Simulation summary

At the DFT-r2SCAN level, K2TlTaS4 (space group I-42m, no. 121) shows an atomic volume of 29 Å³/atom. According to DFT-HSE06, RaCuScSe2S (space group Cmcm, no. 63) has an atomic volume of 24 Å³/atom.